DFT results

- HgCd4O5 in C2/m, (101) surface, ending in HgCd4O5 over HgCd4O5: r2SCAN meta-GGA work function 4.91 eV
- (110) half-Heusler NiZnSb surface, half a layer of NiZnSb termination above NiZnSb: r2SCAN meta-GGA work function 4.50 eV
- (101) NdRhSi₃ surface in I4mm, tetragonal, Si termination above Si and Rh: r2SCAN meta-GGA work function 4.85 eV
- TiCoGe in P-62m, (0001) surface, ending in Ti3Ge over Co3Ge2: r2SCAN meta-GGA work function 4.02 eV
- (001) Sr₂In₃Bi₃ surface in Pmmm, orthorhombic, In termination above Sr: r2SCAN+rVV10 work function 2.53 eV
- PrFeGe3 in I4mm, (001) surface, ending in 2 Ge over Fe: r2SCAN meta-GGA work function 4.15 eV
- CaCoNiSi2 in I-4m2, (101) surface, ending in Ca over Co: r2SCAN meta-GGA work function 2.35 eV
- BaPdIn2Sn in I4mm, (112) surface, ending in Sn over BaIn2: r2SCAN meta-GGA work function 3.85 eV